DFT results

Formula, Symmetry, System, Method, Formation energy from the elements [eV/atom]
V3Mo3Si2, No. 148, 2:2 superlattice, r2SCAN+SOC, -0.5